Calculated properties

(0001) facet of LaF$_3$, ligand transfer F* + Ga(CH3)3 → CH3* + GaF(CH3)2, which hands CH3 to a top La atom (originally bonded to 9 F), cell area 1.33 nm² | rev-vdW-DF2//r²SCAN+rVV10 (remark: not checked against measurements; the ligand ends on another atom) | reaction energy (from the separated reactants to the separated products) 1.60 eV | desorption energy of the gaseous product 0.80 eV
2H-tungsten(IV) selenide, molybdenum-phosphorus pair (Mo$_{\mathrm{W}}$–P$_{\mathrm{Se}}$), 2H phase, experimental lattice parameters, -1 charge state, Cs symmetry | r²SCAN | mean distance from P to 2 W neighbours (for the defect's P) 2.430 Å | net spin moment 0 μB
titanium(IV) carbide (Fm-3m), one Ar atom captured by the C monovacancy | RPBE on rescaled r²SCAN geometries (remark: not checked against measurements; the lowest interstitial has a host atom off its site, which may take a high barrier to reach) | log10 of the vacancies per host atom needed to trap half of the Ar (100 °C) -44.5 | log10 of the vacancies per host atom needed to trap half of the Ar (400 °C) -24.1 | log10 of the vacancies per host atom needed to trap half of the Ar (800 °C) -14.6
gaseous Ru(CO)5, name: pentacarbonylruthenium | G0W0@ωB97X-D3(BJ)//ωB97X-D3(BJ) (remark: not checked against measurements) | binding energy of occupied level 1 (counted from the highest, with levels of like energy grouped) 8.5 eV | binding energy of occupied level 2 (counted from the highest, with levels of like energy grouped) 10.4 eV | binding energy of occupied level 3 (counted from the highest, with levels of like energy grouped) 14.6 eV | binding energy of occupied level 4 (counted from the highest, with levels of like energy grouped) 15.3 eV | binding energy of occupied level 5 (counted from the highest, with levels of like energy grouped) 15.9 eV | binding energy of occupied level 6 (counted from the highest, with levels of like energy grouped) 16.2 eV
Al3 In1 P4 (P-43m), interstitial iron atom (Fe$_{\mathrm{i}}$), atomically ordered alloy | r²SCAN with HSE06 band edges (remark: a lower state may be missing) | lowest stable charge 0.00 e
gas-phase dissociative electron attachment e⁻ + InCl2(iPr-amd) → InCl2⁻ + iPr-amd, iPr-amd: N,N'-diisopropylacetamidinato | r²SCAN-D4//ωB97X-D3(BJ) (remark: not checked against measurements) | thermochemical threshold energy at 0 K 0.22 eV
BAs:Cd (F-43m, [Cd] = 2.3×10²¹ cm⁻³, 6.25% of the B sublattice), periodic charge-neutral doping, pristine r2SCAN lattice constants, SOC not included | HSE06 on r²SCAN geometries (remark: not checked against measurements; its carriers are neither clearly free nor bound; the valence band edge is ill-defined) | shift on doping of the lowest level into which the valence band edge splits -1.157 eV | spectral weight of the lowest level into which the valence band edge splits 26 % | shift on doping of the second-lowest level into which the valence band edge splits 0.645 eV | spectral weight of the second-lowest level into which the valence band edge splits 67 %
clean (110)-oriented InAs surface, reaction Zn(CH3)2(g) → ZnCH3* + CH3* (dissociative adsorption; ZnCH3 goes to the As atom and CH3 to the In atom) at two bonded surface atoms (bare In and bare As), surface supercell of 1.57 nm² | HSE06-D3(BJ)//r²SCAN+rVV10 (remark: r2SCAN+rVV10 missed its lab check on barriers) | activation barrier (from the adsorbed state) 0.46 eV | transition-state energy (relative to the separated reactants) -0.48 eV | reverse barrier 0.80 eV | overall barrier (largest rise from any state to a later one) 0.46 eV
uncovered (110) face of molybdenum, band of the symmetric stretch of H bonded to B and Mo (mixed with the antisymmetric Mo-B stretch of B bonded to four Mo; antisymmetric stretch of H bonded to B and Mo; the 3rd highest in wavenumber of 3 such; one mode per cell) at the reacting site after the step BH3 → BH2* + H*, simulation cell of 1.1 nm² | r²SCAN+rVV10 (remark: the product may have lower forms) | share of the named motion in the band 35 %
otherwise H-passivated 3C-SiC(001)-2×1, reaction SiCl2(g) → SiCl2* (addition to dangling bonds; the Si atom bridges the two sites) at the two atoms of one dimer (bare Si and bare Si), surface supercell of 1.52 nm² | r²SCAN+rVV10 | length of the new Si-Si bond in the product (shorter of two) 2.32 Å | length of the new Si-Si bond in the product (longer of two) 2.32 Å
InGaZnO4, recoiling O atom, layered, Ga/Zn-ordered structure, axes b < a < c, bonded to 3 In and 1 Zn, 182-atom cell at 0 K, kicked along [-0.74 1 -0.52], 51° from pointing at a bonded neighbour, on a line that passes 0.7 Å from the Ga atom 3.8 Å ahead, one trajectory after a recoil of 17.2 eV | r²SCAN molecular dynamics (remark: may be off, as a trajectory didn't conserve energy well) | kinetic energy of the struck atom (at 312.18 fs) 0.09 eV | kinetic energy of the struck atom (at 469.68 fs) 0.07 eV
pristine α-Al$_2$O$_3$(0001), ordered monolayer of the carboxylic acid C8H8O2 (R-COOH → RCOO* + H*, R = benzyl, H* on a surface anion) | rev-vdW-DF2 (remark: not checked against measurements; a small difference, which magnifies errors) | reaction energy per added molecule (on going from 2.56 to 3.41 per nm², negative if favourable) -2.2 eV
the reaction CH3CCC* → CH2CCC* + H* on Co/Si-terminated CoSi2(110) | optB88-vdW//rev-vdW-DF2 (remark: not checked against measurements) | reaction energy (each species adsorbed separately) 0.40 eV
a-InZnO (In:Zn = 1:2), In atom (bonded to 6 O at 2.14 to 2.24 Å), quenched structure 5, no defects | LAK on r²SCAN geometries (remark: such values missed their lab check, which had only other elements; a learned potential made the glass) | quadrupole coupling C_Q of ¹¹⁵In -137 MHz
α-cristobalite SiO$_2$(101) surface with 4.9 single silanol groups per nm², band of the Zr-O stretch of OH bonded to Zr (mixed with the motion of the slab's own bonds; one mode per cell) at the reacting site after the step Zr-O-H* + HfCl4 → Zr-O-HfCl3* + HCl (earlier: ZrCl4 binds at O-H and loses Cl as HCl, then H2O replaces the grafted group's Cl with OH, releasing HCl (three times)), simulation cell of 1.6 nm² | PBEsol (remark: not checked against measurements; the product may have lower forms; less sure, as it couples to atoms that were held) | infrared intensity (per cell, field normal to the surface) 0.1 km/mol
[Au(C$_2$H$_3$O$_2$)$_2$]- in aqueous media, linear, singlet, ligand bound by 2 carboxyl O; ligand, in any protonation state: acetate | ωB97M-V/SMD//B3LYP-D4 with no outer waters | HOMO energy -9.232 eV | LUMO energy (may be a diffuse state) 1.031 eV | continuum solvation energy -232.7 kJ/mol | dipole moment (about the center of mass) 0.22 D
the gas-phase ion-pair formation e⁻ + Hf(OMe)3(OSiMe3) → Hf(OMe)3⁺ + OSiMe3⁻ + e⁻ | ωB97M-V//ωB97X-D3(BJ) (remark: not checked against measurements) | thermochemical threshold energy at 0 K 9.03 eV
gas-phase dissociation SiCl3(NEtMe) → SiCl2(NEtMe) + Cl | CCSD(T)//ωB97X-D3(BJ) (remark: not checked against measurements) | bond dissociation energy at 0 K 4.74 eV
gaseous tetrakis(isocyanato)silane (Si(NCO)4), O atom (bonded to C; one of 4 alike), isolated, in vacuum | all-electron r²SCAN ΔSCF on r²SCAN+rVV10 geometries | core-level O 1s binding-energy shift (relative to O bonded to 2 H in gaseous H2O) 0.24 eV
Ge4 S1 Se3 (P-1), hydrogen incorporated on the selenium sublattice (H$_{\mathrm{Se}}$), ordered-alloy cell, site 2i, Ge coordination number 3, mean interatomic distance to these Ge atoms 2.57 Å | r²SCAN+rVV10 | distance from the H atom to its nearest neighbour, Ge (charge +1) 1.81 Å | displacement of the H atom from the lattice site (charge +1) 0.94 Å | distance from the H atom to its nearest neighbour, Ge (charge -1) 1.61 Å | displacement of the H atom from the lattice site (charge -1) 1.35 Å
noncentrosymmetric orthorhombic Pca2₁ polymorph of ZrO$_2$, film orientation (011), +2% biaxial strain, lowest unconstrained path located for switching 32 formula units | HSE06 on r²SCAN+rVV10 geometries (remark: not checked against measurements) | switching barrier 29.0 meV per formula unit
PtSSe-on-GaS heterobilayer in the AbbA BcA stacking, PtSSe planes Se-Pt-S bottom to top, stacking order: bottom → top, anions: uppercase, in-plane lattices: strained to match | rev-vdW-DF2 (remark: not checked against measurements; sensitive to the choice of valence shells) | interlayer spacing between the facing atomic planes 3.124 Å
adlayer of atomic Ni on Ni/Si-terminated NiSi(010) (axes b < a < c), A = 1.16 nm² | RPBE//rev-vdW-DF2 (remark: not checked against measurements; the surface itself rearranges; lies above a mixture of thinner and denser layers in rev-vdW-DF2; may be far too high, as forms that rebuild the surface were set aside) | mean formation energy per adsorbate (13.9 per nm², against Ni(s)) -0.12 eV
elemental silicon, nitrogen-selenium pair (N$_{\mathrm{Si}}$–Se$_{\mathrm{Si}}$), charge 0, spin 1/2, about C3v symmetry, nucleus: Si with 4 Si at 2.35 to 2.41 Å, 5.91 Å from the atom with the most spin, mean of 6 alike | HSE06 (remark: the cell is far too small for this state; sensitive to the k-mesh) | net spin on the atom (in its Voronoi cell) 0.007 electrons | net s spin on the atom (in its PAW sphere) 0.002 electrons | net p spin on the atom (in its PAW sphere) 0.001 electrons
the reaction RuOF4* → RuOF3* + F* on Ru(0001) precovered with 13.8 Al per nm², 1.02 nm² cell | r²SCAN+rVV10//rev-vdW-DF2 (remark: the same calculation in rev-vdW-DF2 missed its lab check on clean surfaces' barriers; an adsorbed state may be short-lived; it may split as it lands; further bonds break past the saddle) | activation barrier from the adsorbed reactant 0.30 eV
a Si vacancy near the interface of HfO2/SiO2 on Si(110), 4.4 Å into the Si from interface 4, the lower (110) face of Si against SiO2, at a site bonded to 4 Si | HISS (remark: one site in one model; shallow levels aren't counted; a nearby site is lower; a lower state of another sort isn't counted; a broken-symmetry spin state) | stable charge with the Fermi level at the VBM of Si 1 e | stable charge with the Fermi level at the CBM of Si -1 e
a-InGaO (In:Ga = 1:5), Ga atom (bonded to 5 O; 2.82 Å from the defect) at interstitial H (charge -1; as a hydroxyl; nearest metals Ga at 2.2 Å, In at 2.6 Å, Ga at 2.8 Å, Ga at 2.8 Å and Ga at 3.1 Å) | LAK on r²SCAN geometries (remark: such values missed their lab check; a learned potential made the glass; metals trap two of the electrons, and in HSE06 such forms are almost never as stable as charge +1; includes a lasting rearrangement of the glass) | quadrupole coupling C_Q of ⁷¹Ga 30.7 MHz
H interstitial in amorphous In-Sn-O (In:Sn = 9:1), mean of the samples | DD-PBE0 + transition-state theory with r²SCAN prefactors (remark: a learned potential made the glass; the activation energy is too high, to judge by measurements on In-Ga-Zn oxides) | activation energy of the defect's diffusivity (charge +1, 100 to 400 °C) 1.16 eV
Hf at the Σ5 (210)[001] symmetric tilt grain boundary in fcc Rh, one solute atom per 0.81 nm² | r²SCAN (remark: this method missed its lab check) | segregation energy from a substitutional site in bulk Rh (negative if bound) (most stable site) -0.46 eV
regular C-C bond with added NH near the interface of SiO2 on the polar faces of 4H-SiC (model 4), 1.1 Å inside 4H-SiC from interface 1, SiO$_2$/4H-SiC on the (0001) Si face | HISS (remark: one site in one model; a lower structure may be missing; the defect moves or rebonds away from this site; its depth differs with its charge; the same calculation in HSE06 missed its lab check) | transition level above valence band of 4H-SiC (+2/+1) 0.04 eV | transition level above valence band of 4H-SiC (+1/0) 0.99 eV
product complex of the gas-phase silylation Ti(N(CH3)2)2Cl2 + Si2H6 → Ti(N(CH3)2)(SiH3)Cl2 + SiH3N(CH3)2, spin multiplicity 1 | ωB97X-D3(BJ) | entropy at 298 K and 1 bar relative to the separated reactants -177.3 J/(mol K) | total Hirshfeld charge on the first reactant's atoms 0.03 e
gaseous Nb(NtBu)Cl, name: (tert-butylimido)chloroniobium | binary-encounter-Bethe (BEB) theory on Hartree-Fock orbitals with an ωB97M-V threshold (remark: not checked against measurements) | total electron-impact ionization cross section at 8 eV 0.135 Å² | total electron-impact ionization cross section at 10 eV 0.683 Å²